pre-reaction complex of the gas-phase ligand exchange HfH3F + AlH3 → HfH4 + AlH2F, spin multiplicity 1
functional: r²SCAN-D4//ωB97X-D3(BJ)
remark: not checked against measurements
enthalpy at 298 K relative to the separated reactants: -182.3 kJ/mol

an intermediate of the gas-phase ligand exchange MgCp2 + Al(CH3)3 → Mg(CH3)Cp + Al(CH3)2Cp, singlet, with both the old and the new bonds
functional: PBE0-D3(BJ)//ωB97X-D3(BJ)
remark: not checked against measurements
enthalpy at 298 K relative to the separated reactants: -43.8 kJ/mol

post-reactive complex for RhCl3 + Ga(CH3)3 → Rh(CH3)Cl2 + Ga(CH3)2Cl (ligand exchange, gas phase), spin multiplicity 1
functional: PW6B95-D3(BJ)//ωB97X-D3(BJ)
remark: not checked against measurements; a ground state's spin is unsure
enthalpy at 298 K relative to the separated reactants: -305.0 kJ/mol

reactant complex of the gas-phase protolysis Ir(Me-amd)(CO)2 + CH3OH → Ir(CH3O)(CO)2 + HMe-amd, singlet; HMe-amd: N,N'-dimethylacetamidine, Me-amd: N,N'-dimethylacetamidinate
functional: PW6B95-D3(BJ)//ωB97X-D3(BJ)
remark: not checked against measurements
enthalpy at 298 K relative to the separated reactants: -23.9 kJ/mol

an intermediate of the gas-phase oxidative addition Rh(EtCp) + GeH4 → RhH(EtCp)(GeH3), triplet, with both the old and the new bonds
functional: ωB97M-V//ωB97X-D3(BJ)
remark: not checked against measurements
enthalpy at 298 K relative to the separated reactants: -104.9 kJ/mol

reactant adduct in the vapor-phase protolysis step NiCl2 + HBr → NiBrCl + HCl, S = 1
functional: ωB97M-V//ωB97X-D3(BJ)
remark: not checked against measurements
enthalpy at 298 K relative to the separated reactants: -38.5 kJ/mol

the product complex of the gas-phase protolysis Cu(P(CH3)3)Cp + HI → Cu(P(CH3)3)I + CpH, singlet
functional: PBE0-D3(BJ)//ωB97X-D3(BJ)
remark: not checked against measurements
enthalpy at 298 K relative to the separated reactants: -134.4 kJ/mol

the reactant complex of the gas-phase protolysis GeH2(OH)2 + H2O → GeH(OH)3 + H2, singlet
functional: ωB97M-V//ωB97X-D3(BJ)
remark: not checked against measurements
enthalpy at 298 K relative to the separated reactants: -28.8 kJ/mol

pre-reaction complex of the gas-phase ligand exchange TaBr5 + SiH2I2 → TaBr4I + SiH2BrI, spin multiplicity 1
functional: r²SCAN-D4//ωB97X-D3(BJ)
remark: not checked against measurements
enthalpy at 298 K relative to the separated reactants: -7.3 kJ/mol

post-reactive complex for BBr3 + Al(CH3)2Cl → BBr2Cl + Al(CH3)2Br (ligand exchange, gas phase), spin multiplicity 1
functional: PBE0-D3(BJ)//ωB97X-D3(BJ)
remark: not checked against measurements
enthalpy at 298 K relative to the separated reactants: -51.2 kJ/mol

pre-reaction complex of the gas-phase ligand exchange GaF3 + SiCl4 → GaClF2 + SiCl3F, spin multiplicity 1
functional: ωB97M-V//ωB97X-D3(BJ)
remark: not checked against measurements
enthalpy at 298 K relative to the separated reactants: -37.4 kJ/mol

reactant complex of the gas-phase abstraction Rh(EtCp)(cod) + OH → Rh(cyclo[C(CHCH3)CHCHCHCH])(cod) + H2O, doublet; cod: 1,5-cyclooctadiene
functional: PW6B95-D3(BJ)//ωB97X-D3(BJ)
remark: not checked against measurements
enthalpy at 298 K relative to the separated reactants: -69.7 kJ/mol